## ytterbium arsenate (YbAsO4) (Cmcm, no. 63)
hybrid DFT (HSE06) results
total magnetic moment per atom: 0.00 Bohr magnetons per atom

## OsRh2Na5O8 (C2/m, no. 12)
DFT (r2SCAN) results
total magnetic moment per atom: 0.00 Bohr magnetons per atom

## AuAgS (Cc, no. 9)
r2SCAN+rVV10 results
total magnetic moment per atom: 0.00 Bohr magnetons per atom

## manganese(II) oxide (MnO) (P-6m2, no. 187)
r2SCAN+U results
total magnetic moment per atom: 0.00 Bohr magnetons per atom